First-principles data

We ran DFT-PBE on a nanosheet of SnSO4 and found that its EA is 3.26 eV.

We ran DFT (LDA) on the (11-20) surface plane of ordered Mg0.5Zn0.5Se (#160) (film thickness 12.4 Å) and found that its EA is 4.18 eV.

When a La_Zr center in BaZrO3 (#140) (1 out of 6) is calculated with MACE-MPA-0 (machine-learned potential), the substitution energy is 2.62 eV.

When the (10-10) surface plane of 1T-NiTe2 (#164) (film thickness 9.9 Å) is calculated with DFT-PBEsol, the density of states within about 0.2 eV of the Fermi energy is 0.496 states/eV per atom.

We ran RPBE on the (100) surface of BiCuSeO (P4/nmm) (4.0 Å film) (remark: doubtful: it includes the strain energy of another functional's geometry) and found that its surface energy is 0.19 J/m2.

We ran DFT-PBE on PbZnO2 (#152) and found that its E_f is -1.14 eV/atom.

We ran rev-vdW-DF2 on a neutral Te vacancy (next to 3 Sb) in GeSb2Te4 (R3m) (28-atom cell, from the pure elements) and found that its E_f is 1.52 eV.

We ran revTPSS on the (100) surface plane of Ga2AlSbAs2 (#44) (film thickness 4.1 Å) and found that its ionization potential is 5.01 eV.

We ran PET-OMAD-S+D3(BJ) (machine-learned potential) on a nanosheet of HfO2 (#164) (1 layer thick) and found that its cleavage energy is 0.54 J/m2.

We ran DFT (LDA) on CoCuAl (#216) (remark: doubtful: it includes the strain energy of another functional's geometry) and found that its E_f is 0.19 eV/atom.

We ran r²SCAN+rVV10 on ordered Ta0.5Nb0.5C (#166) and found that its density of states within about 0.4 eV of the Fermi energy is 0.326 states/eV per atom.

We ran HSE06@PBE on the (100) surface of ZrHfO4 (I-4m2) (8.1 Å film) and found that its ionization potential is 7.96 eV.

When the (11-20) surface plane of FePtNi2 (#187) (film thickness 3.9 Å) is calculated with DFT-PBE, the density of states within about 0.2 eV of the Fermi energy is 1.099 states/eV per atom, the spin polarization near the Fermi level is -53.15 % and the largest single-site spin moment (m_max) is 2.997 Bohr magnetons.

When Ni2AuIn2 (#156) is calculated with MACE-MPA-0 (machine-learned potential), the average volume per atom is 17.5 Å³ per atom.

When Hg2Zn3SeTe4 (#44) is calculated with DFT (LDA), the E_f is -0.28 eV/atom.

When KNa3Ag8S6 (#8) is calculated with DFT (r2SCAN), the mass per unit volume is 5.123 g/cm3, the average nearest-neighbor distance ⟨d_NN⟩ is 2.611 Å, the unit-cell parameter a is 16.96 Å, the cell length b is 4.183 Å, the unit-cell parameter c is 11.22 Å and the lattice angle β of the conventional cell is 108.6 °.

We ran BLYP on a Ge_P center (next to 1 Ga and 3 In) in ordered In0.5Ga0.5P (#160) (doped with 6.25% germanium) (remark: doubtful: the moment doesn't fit the electron count, so bands are partly filled on this k-mesh) and found that its total magnetic moment per cell is 0.524 Bohr magnetons and its largest single-site spin moment (m_max) is 0.105 Bohr magnetons.

When the (111) surface plane of awaruite (Ni3Fe) (film thickness 4.0 Å) is calculated with DFT-PBE, the density of states within about 0.2 eV of the Fermi energy is 1.114 states/eV per atom, the spin polarization near the Fermi level is -69.22 % and the largest single-site spin moment (m_max) is 2.849 Bohr magnetons.

We ran HSE06@PBE on a nanosheet of ordered W0.5Mo0.5O3 (#6) (1 layer thick) (remark: doubtful) and found that its EA is 6.47 eV.

When a V_O[0] center (site 1 of 2) in hexagonal WO3 (#191) (calculated in a cell of 24 atoms) is calculated with DFT-PBEsol (remark: doubtful: the moment doesn't fit the electron count, so bands are partly filled on this k-mesh), the total magnetic moment per cell is 0.667 Bohr magnetons and the largest single-site spin moment (m_max) is 0.163 Bohr magnetons.

When a V_S[0] center in Li3PS4 (#121) (32-atom simulation cell, with respect to the elemental phases) is calculated with SevenNet-l3i5 (machine-learned potential), the E_f is 1.57 eV.

When Cl substituting for C in hexagonal WC (P-6m2) (1 in 18) is calculated with DFT-PBE (remark: doubtful: it includes the strain energy of another functional's geometry), the substitution energy is 3.88 eV.

We ran DFT-PBE on the (100) surface plane of Mg5ZnO6 (#12) (film thickness 19.2 Å) and found that its surface energy is 0.87 J/m2.

We ran DFT (LDA) on a (101) film of AgIn2 (about 9 Å thick) and found that its calculated E_g is 0.00 eV.